Calculated properties

## HgGeBr3Cl3, 2D slab
PBE+D3 results
remark: doubtful: it includes the strain energy of another functional's geometry
mixing energy relative to isostructural HgGeCl6 and HgGeBr6 sheets: -8.050 meV per atom